formula	space group	method	remark	result
RbCsZn$_2$As$_2$	No. 164	optB88-vdW	doubtful: the gap is so narrow that the bands may be inverted	average electron effective mass 0.03 m_0
V$_5$Pb	No. 65	r2SCAN	-	average volume per atom 14.8 Å³/atom